compound  symmetry  case  functional  remark  net magnetic moment [μB per atom]  experimental value
Fe1 La2 Li1 O6  No. 148  -  WC  not the ground state  0.30  -
B20 manganese silicide  No. 198  +0.5% isotropic strain within the (110) plane  DFT (PBEsol)  -  0.46  unstrained MnSi (B20, P213): saturation moment per atom 0.2 μB (spontaneous moment per Mn; helimagnetic in zero field)
Ca1 Gd1 P1 Te1  No. 160  -  DFT (PBEsol)  -  1.75  -
Al1 Fe1 U1  No. 189  -  TM  doubtful  0.32  -